Computed values

Formula	Space group	Case	experimental value	Functional	Remark	Result
AlTaO4	F-43m	-	-	HSE06+BSE	-	binding energy of the lowest direct exciton 2.161 eV; energy of the lowest bright exciton 4.582 eV; refractive index at 589 nm with excitons 1.598
RbAuICl	Cm	at the lattice parameters of KAuICl	-	G0W0+BSE	-	binding energy of the lowest direct exciton 2.059 eV; refractive index at 589 nm with excitons 1.702
K2H2S	I4/mmm	-	-	HSE06+BSE	-	binding energy of the lowest direct exciton 1.243 eV; energy of the lowest bright exciton 3.514 eV; refractive index at 589 nm with excitons 2.065
RbK2Cl3	P-3m1	-	-	G0W0+BSE	-	binding energy of the lowest direct exciton 1.128 eV; energy of the lowest bright exciton 7.243 eV; refractive index at 589 nm with excitons 1.562
LiTlZrF6	P312	+3% biaxial strain parallel to (0001), zero out-of-plane strain	-	HSE06+BSE	-	binding energy of the lowest direct exciton 2.261 eV; energy of the lowest bright exciton 4.965 eV; refractive index at 589 nm with excitons 1.669
Cs2HfCl4Br2	I4/mmm	-	-	HSE06+BSE	-	binding energy of the lowest direct exciton 1.769 eV; energy of the lowest bright exciton 3.522 eV; refractive index at 589 nm with excitons 1.887
Sr2ScNbO6	R-3	-	-	HSE06+BSE	-	binding energy of the lowest direct exciton 0.855 eV; refractive index at 589 nm with excitons 2.208
Ag2HfBr5Cl	Cm	-	-	HSE06+BSE	-	binding energy of the lowest direct exciton 1.016 eV; energy of the lowest bright exciton 2.445 eV
CsLiSeO4	F-43m	-	-	HSE06+BSE	-	binding energy of the lowest direct exciton 2.546 eV; energy of the lowest bright exciton 5.198 eV; refractive index at 589 nm with excitons 1.632
Ca3PbF8	Pm-3m	+1.6% biaxial strain parallel to (001), zero out-of-plane strain	-	HSE06+BSE	-	binding energy of the lowest direct exciton 1.459 eV; energy of the lowest bright exciton 5.555 eV; refractive index at 589 nm with excitons 1.678
CsK2AsO4	I-42m	under 5 GPa	-	HSE06+BSE	-	binding energy of the lowest direct exciton 1.138 eV; refractive index at 589 nm with excitons 1.759
Na2SrPbBr6	R3	-	-	HSE06+BSE	-	binding energy of the lowest direct exciton 0.897 eV; energy of the lowest bright exciton 4.005 eV; refractive index at 589 nm with excitons 2.109
NaLiGeF6	P312	-	-	HSE06+BSE	-	binding energy of the lowest direct exciton 3.215 eV; energy of the lowest bright exciton 6.371 eV; refractive index at 589 nm with excitons 1.451
CaWO4	I4_1/amd	-	CaWO4 (scheelite, I41/a): refractive index 1.918 (at 589 nm)	HSE06+BSE	-	binding energy of the lowest direct exciton 1.833 eV; energy of the lowest bright exciton 4.470 eV; refractive index at 589 nm with excitons 1.903
CsKBe2Br6	Cm	ε_biax = +0.75% in the (100) plane	-	HSE06+BSE	-	binding energy of the lowest direct exciton 0.707 eV; energy of the lowest bright exciton 5.022 eV; refractive index at 589 nm with excitons 1.855
RbScO2	P4/nmm	-	-	HSE06+BSE	-	binding energy of the lowest direct exciton 1.103 eV; energy of the lowest bright exciton 4.032 eV; refractive index at 589 nm with excitons 1.885
NaLa2TaO6	R3	-	-	HSE06+BSE	doubtful	binding energy of the lowest direct exciton 0.988 eV; energy of the lowest bright exciton 5.048 eV; refractive index at 589 nm with excitons 2.128
CH4	I-43m	at 0.5 GPa	-	HSE06+BSE	-	binding energy of the lowest direct exciton 1.814 eV; energy of the lowest bright exciton 7.778 eV; refractive index at 589 nm with excitons 1.555
Sr2ScAgO4	P4/mmm	on the lattice of Ba2ScAgO4	-	HSE06+BSE	-	binding energy of the lowest direct exciton 0.805 eV
Zn2TiSnO6	R3	-	-	HSE06+BSE	-	binding energy of the lowest direct exciton 0.810 eV; energy of the lowest bright exciton 4.068 eV; refractive index at 589 nm with excitons 2.215
CaF2	Pnma	-	CaF2 (Fm-3m): exciton binding energy 1 eV (single crystal, from exciton peak to conduction band bottom, spectra accuracy about 0.6 eV, X-ray emission/quantum yield spectra), refractive index 1.4 (average value)	HSE06+BSE	-	binding energy of the lowest direct exciton 1.432 eV; energy of the lowest bright exciton 8.538 eV; refractive index at 589 nm with excitons 1.582
Mg3ZnO4	P-6m2	-	-	HSE06+BSE	-	binding energy of the lowest direct exciton 0.621 eV; energy of the lowest bright exciton 3.788 eV; refractive index at 589 nm with excitons 1.815
InCl3	C2/m	-	-	HSE06+BSE	-	binding energy of the lowest direct exciton 1.312 eV; energy of the lowest bright exciton 3.907 eV; refractive index at 589 nm with excitons 1.921
NaLi2BiBr6	R3	-	-	HSE06+BSE	-	binding energy of the lowest direct exciton 0.849 eV; energy of the lowest bright exciton 3.576 eV; refractive index at 589 nm with excitons 2.286
Ca2OS	R-3m	-	-	HSE06+BSE	-	binding energy of the lowest direct exciton 0.463 eV; energy of the lowest bright exciton 3.680 eV; refractive index at 589 nm with excitons 2.267
Mg2TeO5	Cmcm	-	-	HSE06+BSE	-	binding energy of the lowest direct exciton 1.016 eV; refractive index at 589 nm with excitons 1.839
Na3TeO3F3	R3	-	-	HSE06+BSE	-	binding energy of the lowest direct exciton 2.379 eV; energy of the lowest bright exciton 3.256 eV
LaSeO3F	P-1	-	-	HSE06+BSE	doubtful	binding energy of the lowest direct exciton 1.597 eV; energy of the lowest bright exciton 4.169 eV; refractive index at 589 nm with excitons 1.803
Ba2MgF6	I4/mmm	-	-	HSE06+BSE	-	binding energy of the lowest direct exciton 1.308 eV; refractive index at 589 nm with excitons 1.627
KLi2VO4	I-42m	-	-	HSE06+BSE	-	binding energy of the lowest direct exciton 2.526 eV; energy of the lowest bright exciton 3.489 eV; refractive index at 589 nm with excitons 1.845
KLa2NbO6	C2/m	-	-	HSE06+BSE	doubtful	binding energy of the lowest direct exciton 0.868 eV; energy of the lowest bright exciton 4.477 eV; refractive index at 589 nm with excitons 2.076
LiAgTa2O6	R3	-	-	HSE06+BSE	-	binding energy of the lowest direct exciton 0.392 eV; energy of the lowest bright exciton 3.615 eV; refractive index at 589 nm with excitons 2.305